First-principles data

1. HfZr2N (Cmc21), dilute Co solute: r2SCAN solution energy of Co 1.20 eV, dissolution energy of cobalt at saturation 2.02 eV, volume change per Co solute atom 9.5 Å³